Computed values

elemental ruthenium (space group P6$_3$/mmc), randomly distributed Ti_Ru substitutional defects, 12.0 defects per 100 lattice sites / PBEsol / root-mean-square displacement of the atoms from their lattice sites: 0.05 Å / largest principal strain against the perfect crystal at equal volume (in any cell, uncertain by up to 2 points): 0.4 %
Ge:MgZnO$_2$ (Pmc2₁) at [Ge] = 6.6×10²⁰ cm⁻³, i.e. 3.12% of the Mg sites, ordered alloy, periodically repeated neutral dopants, lattice constants fixed at the undoped r2SCAN values, no SOC / TASK on r²SCAN geometries (remark: not checked against measurements) / dopant scattering potential for electrons (rms matrix element times cell volume, between states 0.56 Å⁻¹ apart and 0.78 eV from the band edge): 210 eV Å³
amorphous SiO$_2$ with 4.1 OH/nm², band of the N-C stretch of CH2 bonded to C and N (mixed with the N-C stretch of CH3 bonded to N; 2 modes per cell) at the reacting site after the step O-H* + O-Hf(NEtMe)3* → (O)2Hf(NEtMe)2* + HNEtMe (earlier: Hf(NEtMe)4 binds at O-H and loses NEtMe as HNEtMe), cell area 1.5 nm² / rev-vdW-DF2 (remark: one small patch, and a learned potential made the glass; the product may have lower forms) / mean length of the stretching bonds: 1.464 Å
polar orthorhombic (Pca21) HfO2 with Gd on 12.5% of the cation sites and F on 6.25% of the anion sites, stress-free, one quasi-random Hf28Gd4O60F4 cell, uniform polarization reversal through the tetragonal structure / r²SCAN+rVV10 (remark: 4f levels left out) / volume per cation site (at the transition state): 34.15 Å³ / calculated band gap (at the transition state): 5.1 eV
a-InGaO (In:Ga = 1:5), Ga atom (bonded to 4 O; 2.62 Å from the defect) at interstitial H (charge -1; as H on metal; nearest metals Ga at 1.6 Å, Ga at 1.9 Å, Ga at 2.6 Å, Ga at 2.9 Å and Ga at 3.0 Å) / LAK on r²SCAN geometries (remark: such values missed their lab check; a learned potential made the glass; usually not the lowest form at this charge) / quadrupole coupling C_Q of ⁷¹Ga: -12.5 MHz
amorphous In-Ga-Zn oxide (In:Ga:Zn = 10:1:1), O atom (of a hydroxyl; neighbours In at 2.08 Å (which has 3 O), In at 2.21 Å (6 O), In at 2.43 Å (5 O); H at 1.017 Å; 1.02 Å from the defect) at interstitial H (charge -1; as a hydroxyl; nearest metals In at 2.6 Å, In at 2.6 Å, In at 2.7 Å, In at 2.8 Å and In at 3.1 Å) / r2SCAN (remark: such values missed their lab check; a learned potential made the glass; it may ionize in a larger cell; metals trap two of the electrons, and in HSE06 such forms are almost never as stable as charge +1) / quadrupole coupling C_Q of ¹⁷O: -3.96 MHz / field-gradient asymmetry η: 0.38
unsupported 2-cation-layer ZrO$_2$ (001) slab cleaved from the tetragonal P42/nmc phase, Miller indices referred to a 3.6 × 3.6 × 5.2 Å cell, 2 H$_2$O adsorbed per 26 Å² surface cell on each side / HSE06 on r²SCAN+rVV10 geometries (remark: not checked against measurements; it may have no barrier to the lower form; sensitive to the arrangement of H; only metastable; the k-mesh can miss a band edge) / ionisation energy (face with the higher vacuum level): 6.59 eV / ionisation energy (face with the lower vacuum level): 5.94 eV / electron affinity (face with the higher vacuum level): 1.37 eV / electron affinity (face with the lower vacuum level): 0.72 eV
hydroxylated monoclinic HfO$_2$($\bar{1}$11) slab carrying 2.3 bridging and 2.3 terminal OH groups per square nanometer, band of the bend of OH bonded to two Hf (the lower in wavenumber of 2 such; one mode per cell) at the reacting site before the step O-H* + InMe3 → O-InMe2* + CH4, cell area 1.3 nm² / r²SCAN+rVV10 (remark: such values missed their lab check in r2SCAN+rVV10) / harmonic wavenumber: 943 cm-1 / harmonic wavenumber with D in place of H: 686 cm-1
the gas-phase ligand exchange MoF5 + AlI3 → MoF4I + AlFI2 / CCSD(T)//ωB97X-D3(BJ) (remark: not checked against measurements) / reaction enthalpy at 298 K: -52.7 kJ/mol
Sb_Zn-doped Zn$_2$SnO$_4$ (P$_{4122}$) at 6.25% site fraction, 1.5×10²¹ Sb/cm³, periodic neutral impurity centers of point group 2, first coordination shell of 4 O, pristine r2SCAN lattice vectors, non-SOC calculation / r2SCAN (remark: the same calculation in HSE06 missed its lab check; the Fermi level is uncertain) / Fermi level above the valence band edge: 3.490 eV / rise of the absorption edge: 1.478 eV
SiH$_3$CH$_3$ on Si-terminated CoSi$_2$(111) with 0.7 iPr-DAD nm⁻² preadsorbed, 1.49 nm² cell, iPr-dad: 1,4-diisopropyl-1,4-diazabutadiene / RPBE//rev-vdW-DF2 (remark: the same calculation in rev-vdW-DF2 missed its lab check on clean surfaces; the clean surface's cell may differ in width) / change in adsorption energy from the clean surface (positive if weaker): 0.02 eV
bare Co(0001), Si atom (in BrSi; bonded to Br, and to 4 Co of the surface) of reacted SiBr4 (split into BrSi (on Co) and 3 × Br (on Co)), coverage 1.19 per nm² / r²SCAN ΔSCF on r²SCAN+rVV10 geometries (remark: its lab check passed, but had no case like this; other products may be lower) / core-level Si 2p3/2 binding energy (from the Fermi level, calibrated to one measured line): 99.50 eV
amorphous form of Ga$_2$O$_3$, Ga atom (bonded to 4 O; 3.38 Å from the defect) at an O vacancy holding one H (charge +1; as H on metal; the missing O was bonded to 3 Ga; nearest metals Ga at 1.7 Å, Ga at 2.1 Å, Ga at 2.3 Å, Ga at 3.3 Å and Ga at 3.3 Å) / r2SCAN (remark: not checked against measurements; a learned potential made the glass; without the cell's charged background, about 0.2 eV higher per unit of positive charge; with the core hole its sign may differ) / initial-state Ga 1s binding-energy shift (relative to its element's mean in the defect-free film): 0.21 eV / initial-state Ga 1s binding-energy shift (relative to the same atom without the defect): -0.17 eV
excess argon atom in a-TiSi, in one cell, at the highest saddle of the easiest endless path, with nearby atoms Ti 2.31, Ti 2.33, Ti 2.38, Ti 2.52, Ti 2.92 Å away, without zero-point energy / r2SCAN (remark: not checked against measurements; a most stable site has a host atom moved to another place, and a lower one may have been missed; for H in metallic glasses such barriers are mostly above the measured ones; a learned potential made the glass) / activation energy of diffusion: 3.35 eV
bare 2×2 adatom–rest-atom reconstructed (111) face of Si, Si atom (in C3H9Si; bonded to 3 C, and to Si of the surface) of reacted SiMe3Cl (split into C3H9Si (on Si) and Cl (on Si)), areal coverage of 0.65 per square nanometer / HSE06 ΔSCF on r²SCAN+rVV10 geometries (remark: not checked against measurements; the real surface's full reconstruction is left out; other products may be lower) / core-level Si 2p3/2 binding-energy shift (relative to Si bonded to 3 C and Cl in gaseous SiMe3Cl): -2.35 eV
α-aluminium oxide, Zr$_\text{Al}$–Y$_\text{Al}$, charge 0, spin 1/2, about C3 symmetry, nucleus: O with 4 Al at 1.86 to 1.99 Å, 3.39 Å from the atom with the most spin, mean of 3 alike / r²SCAN on HSE06 geometries (remark: in a test radical the isotropic part was over 25% off the all-electron value) / isotropic ¹⁷O hyperfine coupling a: -3.01 MHz / axial ¹⁷O hyperfine coupling b (A∥ = a + 2b): -0.66 MHz
Sb adatom on bare InP(110) / transition-state theory on HSE06//r²SCAN+rVV10 with r²SCAN+rVV10's prefactor (remark: the same calculation in r2SCAN+rVV10 missed its lab check on barriers) / rate per path of hopping in the easiest direction (25 °C): 280000 s⁻¹ / rate per path of hopping in the easiest direction (100 °C): 6.7e+06 s⁻¹ / rate per path of hopping in the easiest direction (250 °C): 2.5e+08 s⁻¹ / rate per path of hopping in the easiest direction (400 °C): 1.9e+09 s⁻¹
uncovered (111) face of gold, surface Au atom (bonded to 9 Au, and to Cl of the adsorbate; level with the adsorbate-free surface's top heavy atom; one of 3 alike) beside the adsorbed product of the step TiCl4 → TiCl3* + Cl*, areal coverage of 0.86 per square nanometer / PBEsol ΔSCF on r²SCAN+rVV10 geometries (remark: its lab check passed, but had no case like this; the real surface's full reconstruction is left out; the product may have lower forms) / core-level Au 4f7/2 binding energy (from the Fermi level, calibrated to one measured line): 83.55 eV / core-level Au 4f7/2 binding-energy shift (relative to the substrate's own line): -0.39 eV
titanium disilicide (space group Cmcm), Rh hopping between interstitial positions, axes a < c < b / r2SCAN (remark: not checked against measurements) / migration barrier (within the (010) plane): 3.16 eV / upper bound on the migration barrier (in all three dimensions): 4.45 eV / solution energy at the highest saddle (against bulk Rh): 3.46 eV
a-GaZnO (Ga:Zn = 1:1), O atom (bonded to 1 Ga and 3 Zn; to 1 Ga and 2 Zn without the defect; 3.83 Å from the defect) at an O vacancy holding one H (charge +1; as H on metal; the missing O was bonded to 2 Ga and 1 Zn; nearest metals Ga at 1.8 Å, Ga at 2.7 Å, Zn at 3.0 Å, Zn at 3.5 Å and Ga at 3.6 Å) / r2SCAN (remark: not checked against measurements; a learned potential made the glass; without the cell's charged background, about 0.2 eV higher per unit of positive charge; with the core hole its sign may differ) / initial-state O 1s binding-energy shift (relative to its element's mean in the defect-free film): -0.11 eV / initial-state O 1s binding-energy shift (relative to the same atom without the defect): 0.39 eV
IGZO (space group R3m), P$_\text{O}$, ordered cell, site: O (nearest neighbors 3 Ga, 1 Zn), charge state: -1, defect conc.: 1e20 cm^-3, temperature: 300 K, relaxation-time approx., carrier scattering excluded / r²SCAN + T-matrix and Boltzmann transport (remark: this method missed its lab check on dopants that give free carriers; the defect's scattering is probably a little low; the real, disordered material conducts heat much less well) / phonon mean free path (below which 50% of the heat is carried): 220 nm
aluminium nitride, Ti$_\text{Al}$–Ca$_\text{Al}$, charge -1, spin 1/2, about Cs symmetry, nucleus: N with 3 Al at 1.86 to 1.87 Å and 1 Ti at 2.05 Å, 2.05 Å from the atom with the most spin / DD-PBE0 on HSE06 geometries (remark: the sign means little, as η is near 1) / quadrupole coupling eQVzz/h of ¹⁴N: 0.37 MHz
reaction Ir(MeCp)(cod)* → Ir(cyclo[CCH2CH2CHCHCH2CH2CH])(MeCp)* + H* on Ir(211) precovered with 7.7 NH per nm², 1.82 nm² cell, cod: 1,5-cyclooctadiene / r²SCAN+rVV10//rev-vdW-DF2 (remark: the same calculation in rev-vdW-DF2 missed its lab check on clean surfaces' barriers; any barrier to entering the layer is left out; DFT didn't follow the whole path) / energy of the transition state relative to the gas-phase reactant: -0.89 eV
amorphous In-Ga-Zn-O (In:Ga:Zn = 1:3:6), O atom (bonded to 4 Zn; 3.51 Å from the defect) at an O vacancy holding one H (charge -1; as H on metal; the missing O was bonded to 1 Ga and 3 Zn; nearest metals Zn at 1.5 Å, Ga at 1.7 Å, Zn at 2.0 Å, Zn at 2.3 Å and Ga at 3.5 Å) / r2SCAN (remark: not checked against measurements; a learned potential made the glass; metals trap two of the electrons, and in HSE06 such forms are almost never as stable as charge +1; without the cell's charged background, about 0.2 eV higher per unit of positive charge; with the core hole its sign may differ) / initial-state O 1s binding-energy shift (relative to its element's mean in the defect-free film): 0.22 eV / initial-state O 1s binding-energy shift (relative to the same atom without the defect): 0.01 eV
amorphous Ga-Zn oxide (Ga:Zn = 2:1), O atom (bonded to 2 Ga and 1 Zn at 1.85 to 1.91 Å), defect-free, quenched sample 6 / LAK on r²SCAN geometries (remark: such values missed their lab check; a learned potential made the glass) / quadrupole coupling C_Q of ¹⁷O: 5.14 MHz
gaseous C7F8, name: octafluorotoluene / G0W0@ωB97X-D3(BJ)//ωB97X-D3(BJ) / binding energy of occupied level 1 (counted from the highest, with levels of like energy grouped): 10.2 eV / binding energy of occupied level 2 (counted from the highest, with levels of like energy grouped): 10.6 eV / binding energy of occupied level 3 (counted from the highest, with levels of like energy grouped): 13.4 eV / binding energy of occupied level 4 (counted from the highest, with levels of like energy grouped): 14.4 eV / binding energy of occupied level 5 (counted from the highest, with levels of like energy grouped): 15.6 eV / binding energy of occupied level 6 (counted from the highest, with levels of like energy grouped): 16.0 eV
vapor-phase ligand metathesis of MoO$_2$Cl$_2$ with BBr$_3$ giving MoO$_2$BrCl and BBr$_2$Cl / transition-state theory with Eckart tunneling on CCSD(T)//ωB97X-D3(BJ) (remark: not checked against measurements; its basis overbinds saddles with such heavy atoms, so the barrier is probably too low) / log10 of the rate constant in cm³ molecule⁻¹ s⁻¹ (100 °C, high-pressure limit): -19.1 / log10 of the rate constant in cm³ molecule⁻¹ s⁻¹ (200 °C, high-pressure limit): -18.3 / log10 of the rate constant in cm³ molecule⁻¹ s⁻¹ (300 °C, high-pressure limit): -17.8 / log10 of the rate constant in cm³ molecule⁻¹ s⁻¹ (400 °C, high-pressure limit): -17.4
a-Si$_3$N$_4$ with 4.3 NH$_2$/nm² and 4.3 NH/nm², etch step (*N)2Si(OH)2 + H2O(g) → (*N)Si(OH)3 + *NH (H2O breaking the Si-N back bond; once the site has reacted with 1 H2O), at the Si atom initially bonded to two O (1.65, 1.66 Å) and two N (1.74, 1.74 Å), 1.74 Å bond cleaved, 1.16 nm² surface cell / r²SCAN+rVV10 (remark: one patch of a glass that a learned potential made; one site of one small amorphous model; the surface is metastable, as it has a lower form) / zero-point correction to the activation barrier (from the adsorbed state): -0.05 eV / zero-point correction to the transition-state energy (relative to the separated reactants): 0.05 eV / zero-point correction to the adsorption energy before reaction: 0.1 eV
layered hexagonal GaN co-doped with 8.33 cat% Zn and 8.33 cat% Hf, held flat, lattice-matched in plane to wurtzite (0001), biaxially strained by -2%, one SQS supercell (Ga$_{40}$Zn$_4$Hf$_4$N$_{48}$) / HSE06 on r²SCAN+rVV10 geometries (remark: not checked against measurements) / highest filled level relative to the wurtzite film's (aligned at the anions): 0.07 eV / lowest empty level relative to the wurtzite film's (aligned at the anions): -0.06 eV
disilicon dinitride oxide (space group Cmc2$_1$), H$_\text{i}$–Al$_\text{Si}$, most stable geometry for each charge state / HSE06 (remark: not checked against measurements) / change in formation energy at a hydrostatic volume change of -1.5% (charge 0): 53 meV / change in formation energy at a hydrostatic volume change of +1.5% (charge 0): -68 meV / change in formation energy at -2% biaxial strain in the (001) plane (charge 0): 81 meV / change in formation energy at +2% biaxial strain in the (001) plane (charge 0): -200 meV / change in formation energy at -1% strain under uniaxial stress along [100] (charge 0): 29 meV / change in formation energy at +1% strain under uniaxial stress along [100] (charge 0): -37 meV
Si2CN4 (space group Aea2), Co on Si's site / DD-RSH-CAM (remark: this method missed its lab check on levels) / emission width at 300 K (electron capture at charge -1): 0.77 eV
fluorine-terminated m-ZrO$_2$($\bar{1}$11) with a F surface density of 18.0 nm⁻², reaction Zr(NH2)* + F* + NH3(g) → Zr(NH2)2* + HF(g) at a top Zr atom (originally bonded to 6 F; already out on the surface, 6.4 Å from its lattice site), 1.33 nm² cell of a rebuilt version of the surface / rev-vdW-DF2//r²SCAN+rVV10 (remark: not checked against measurements; a state may be metastable; includes a rearrangement of the surface; the surface has many rebuilt forms, and lower ones may exist; the surface is metastable, as it has a lower form) / reaction energy of the ligand's uptake: 0.85 eV